With r²SCAN + spin-orbit coupling, we obtain for tetragonal AgCuGa₂Se₄ in I4̄ (remark: The undoped crystal's own electrons and holes change the coefficient by 10 μV/K or more up to 10¹⁸ per cm³ at 600 K and up to 10¹⁹ at 900 K, and the second set's often at heavier doping and lower temperature too. Those values, of which some even have their sign reversed, hang on the gap, and on giving electrons and holes the same relaxation time. r2SCAN usually makes a gap too narrow. HSE06 gives these bands a gap of 1.28 eV) an undoped thermopower S at 300 K with relaxation time inversely proportional to the DOS of -913 μV K⁻¹, an undoped thermopower S at 600 K with relaxation time inversely proportional to the DOS of -441 μV K⁻¹ and an undoped thermopower S at 900 K with relaxation time inversely proportional to the DOS of -276 μV K⁻¹. Calculations on orthorhombic TaRuP in Pnma with r²SCAN + spin-orbit coupling (remark: The undoped crystal's own electrons and holes change the coefficient by 10 μV/K or more up to 10²¹ per cm³ at 300 K, up to 10²¹ at 600 K and up to 10²¹ at 900 K, and the second set's often at heavier doping and lower temperature too. Those values, of which some even have their sign reversed, hang on the overlap, and on giving electrons and holes the same relaxation time. r2SCAN can close a real gap. HSE06 gives these bands no gap) yield an intrinsic c-axis thermopower at 300 K of 19 μV K⁻¹, an intrinsic c-axis thermopower at 600 K of 25 μV K⁻¹ and an intrinsic c-axis thermopower at 900 K of 26 μV K⁻¹. Calculations on monoclinic NdAlGe₂O₇ in P2₁/c (T = 300 K) with r2SCAN meta-GGA yield a percentage ratio of third-order to harmonic forces under classical thermal sampling of 14, a 100 × τ_4ph⁻¹/τ_total⁻¹ for heat-carrying modes of 5 and a coherence contribution to lattice thermal conductivity in percent of 8. Calculations on monoclinic CaLaFeCrO₆ in Pc with r²SCAN+U and HSE06 yield an electronic contribution to the dielectric constant of 5.71, an ε_ionic of 36.6, an optical refractive index of 2.39, a birefringence of 0.097, a normal-incidence reflectivity from ε∞ of 0.168 and an αel of 16.6 Å³ per formula unit.